When amorphous Zr53Al36Ta11 oxide is calculated with r2SCAN+rVV10 (remark: a learned potential made the glass), the ρ is 5.188 g cm⁻³, the elastic modulus is 137 GPa, the average cation coordination number is 5.78, the average bond length is 2.019 Å and the energy of formation from the elements is -3.42 eV/atom.